Calculated properties

SnSi2Ge3 (I-4m2), (100) surface, 4.1 Å film, hydrogen-capped by GGA-PBE -> theoretical band gap 1.42 eV
B3 AlP, (110) face, 5.8-Å-thick slab by r²SCAN (remark: doubtful: it includes the strain energy of another functional's geometry) -> surface energy 1.11 J/m²
In3La (Pm-3m, no. 221) by PBEsol+D3(BJ) -> density of states within about 0.2 eV of the Fermi level 0.566 states/eV per atom, mean Fermi velocity 4.616 10⁵ m/s
RuCoNiCu (I-4m2), (100) surface, 3.6 Å film by r²SCAN (remark: doubtful: it includes the strain energy of another functional's geometry) -> surface energy 2.24 J/m²
Hf2CH (R-3m, no. 166) by GGA-PBEsol -> density of states within about 0.4 eV of the Fermi level 0.456 states/eV per atom
Pd4Se (P-421c), (001) surface, 11.3 Å film by GGA-PBEsol -> density of states within about 0.2 eV of the Fermi level 0.642 states/eV per atom
Au4Ti (C2/m, no. 12), Ti-site Mn (Mn_{Ti}), site fraction 1/6 by GGA-PBEsol -> density of states within about 0.4 eV of the Fermi level 0.428 states/eV per atom, spin polarisation near the Fermi level 6.49 %, net spin moment of the cell 4.764 μB, largest spin moment on one atom 4.167 μB
Sn3Ge4Si3 (Cm, no. 8), neutral Ge antisite on the Si site (Ge_{Si}) (next to 1 Ge and 3 Si), 30-atom host supercell by HSE -> theoretical gap between filled and empty levels 0.063 eV
Ti2CO (R-3m) by LDA -> lowest optical phonon at the zone centre (negative if imaginary) 254.2 cm⁻¹
fcc Co, (111) face, 10.2-Å-thick slab by GGA-PBE -> magnetic moment 1.67 μB per atom
ReMnHg2O6 (Fm-3m, no. 225) by WC (remark: not the ground state; doubtful: it includes the strain energy of another functional's geometry) -> energy of mixing from HgReO3 and HgMnO3 in the Pm-3m structure -36.55 meV/atom
wurtzite MgTe by HSE06@PBE -> theoretical smallest direct gap 3.276 eV; vs experiment: band gap = 3.49 eV (β, wurtzite, direct)